Computed values

r²SCAN gives Hf2Ti3N4 (P-3m1) a volume of 11 Å³ per atom.
r2SCAN+rVV10 gives ordered SnSe0.75S0.25 (Pm) an occupied S 3p band centre relative to the VBM of -3.21 eV.